We ran r2SCAN on fcc Rh symmetric tilt Σ5 (210)/[001] GB with Ni solute (replacing rhodium 1.1 Å from the grain-boundary plane, one solute atom for every 0.81 nm²) (remark: this method missed its lab check) and found that its segregation energy relative to a substitutional site in bulk Rh (negative = favorable segregation) is -0.19 eV.